Simulation summary

tetragonal Ni3Co3Fe2 (space group P-4m2, no. 115), +2.25% equibiaxial strain in (001)
functional: revPBE
electronic density of states near the Fermi level (within about 0.2 eV): 0.715 states/eV per atom
electron spin polarization in an energy window around EF: -50.40 %
largest on-site spin moment: 2.735 Bohr magnetons

Ba3Hf2SnO9 (space group Cmmm), at 10 GPa
functional: DFT (LDA)
conduction-band effective mass: 0.66 m_e